r²SCAN run on Al_Hf in the TiN(001)–m-HfO2(010)–TiN(001) capacitor stack, monoclinic HfO2 region, 3.3 Å away from the last atomic plane of the electrode at interface 1, bonded to 7×O, 9.4×10¹³ cm⁻² (remark: one site in one model; not checked against measurements) finished: E_form at the electrode's E_F, chemical potentials from fcc Al and hcp Hf = 1.29 eV